Simulation summary

Compound	System	Theory	Remark	Result
AlH(CH3) on Al-terminated γ-TiAl(110)	-	rev-vdW-DF2	-	d_min(Al_ads-Al_surf) 2.61 Å; d_min(Al–Ti), adsorbate Al to surface Ti 2.66 Å; d_min(H–Al), adsorbate H to surface Al 1.72 Å; intra-adsorbate Al–C bond length 1.97 Å; intra-adsorbate C–H bond length 1.10 Å; intra-adsorbate Al–H bond length 1.83 Å
Al bearing 2 N(CH3)2 ligands, adsorbed on the mixed Al–Sc-terminated (111) facet of Al3Sc	-	rev-vdW-DF2	-	d_min(Al_ads-Al_surf) 2.72 Å; d_min(Al–Sc), adsorbate Al to surface Sc 2.88 Å; d_min(N–Sc), adsorbate N to surface Sc 2.38 Å; maximum Al–N bond distance in the adsorbate 1.90 Å; maximum C–N bond distance in the adsorbate 1.48 Å
Al(acac)(CH3) adsorbed on Al-terminated RuAl(100)	acac: acetylacetonate	rev-vdW-DF2	-	d_min(Al_ads-Al_surf) 2.63 Å; d_min(Al–Ru), adsorbate Al to surface Ru 2.73 Å; d_min(O–Al), adsorbate O to surface Al 1.86 Å; d_min(C–Al), adsorbate C to surface Al 2.20 Å; intra-adsorbate Al–C bond length 1.97 Å; maximum C-C bond length within the adsorbate 1.52 Å
Al(N(CH3)2)2Cp adsorbed on Al-terminated θ-CuAl2(001)	-	rev-vdW-DF2	-	d_min(Al_ads-Al_surf) 2.65 Å; d_min(N–Al), adsorbate N to surface Al 2.02 Å; maximum Al–N bond distance in the adsorbate 1.97 Å; maximum C–N bond distance in the adsorbate 1.49 Å; intra-adsorbate Al–C bond length 2.05 Å; maximum C-C bond length within the adsorbate 1.47 Å
AlH3I adspecies on the Al termination of Al3Ti(110)	-	rev-vdW-DF2	some starts fell apart, so it may be short-lived	d_min(Al_ads-Al_surf) 2.57 Å; d_min(Al–Ti), adsorbate Al to surface Ti 2.69 Å; d_min(H–Al), adsorbate H to surface Al 1.79 Å; d_min(H–Ti), adsorbate H to surface Ti 1.86 Å; maximum Al–H bond distance in the adsorbate 1.95 Å; intra-adsorbate Al–I bond length 2.57 Å
AlF adsorbed on Al-terminated Al3Ta(110)	-	rev-vdW-DF2	-	d_min(Al_ads-Al_surf) 2.76 Å; intra-adsorbate Al–F bond length 1.68 Å